First-principles data

Th₇Ge₂Si₁₁ in Pm
functional: r²SCAN
formation energy per atom: -0.64 eV atom⁻¹

intermetallic Li₃Ir in P6̄m2
functional: r2SCAN+rVV10
ρ_calc: 5.87 g cm⁻³
cohesion energy: 3.17 eV atom⁻¹
total DOS at the Fermi energy: 0.503 per eV per atom

calcium scandium oxide Ca₇Sc₂O₁₀ in Cmcm
functional: a search for hops corrected in HSE06 (with a learned potential, which alone relaxed some or all structures)
HSE06-calculated migration energy Em of Cu_i along the easiest route: 1.62 eV

BaCa₇Mn₁₅BeP₁₆ in P3m1
functional: r²SCAN
theoretical band gap Eg: 0.38 eV

intermetallic TaCo₄Al₃ in I4/mmm
functional: r²SCAN
r.m.s. velocity on the Fermi surface: 4.64 10⁵ m/s
a-axis plasma energy ħω_p: 3.84 eV
plasma frequency ωp along b: 3.84 eV
plasma frequency along the c axis: 2.09 eV

potassium nickel tantalum oxide K₃Ni₂TaO₆ in C2/m
functional: r2SCAN+U
shear modulus G: 62 GPa
Young's modulus: 158 GPa

intermetallic Sr₅AuBi₃ in P6₃/mcm
functional: r2SCAN+rVV10
ρ_calc: 6.75 g cm⁻³
cohesion energy: 3.45 eV atom⁻¹
total DOS at the Fermi energy: 0.041 per eV per atom

Y3Ge8 in Immm, (107) surface
functional: r²SCAN
surface formation energy: 0.82 J m-2

intermetallic Sc₄NiPd₃ in Im3̄m
functional: r²SCAN
B0: 120 GPa

BaCuSeCl in P4/nmm
functional: r²SCAN
ρ_calc: 5.30 g cm⁻³
decomposition energy (negative if stable): 118 meV/atom
cohesion energy: 4.09 eV atom⁻¹

intermetallic CaLa₂Cu₆ in P6/mmm
functional: r²SCAN
shear modulus G: 16 GPa
Young's modulus: 46 GPa

lead zinc tin oxide PbZn₄SnO₄ in P1
functional: r2SCAN+rVV10
V/N: 15.3 A^3/atom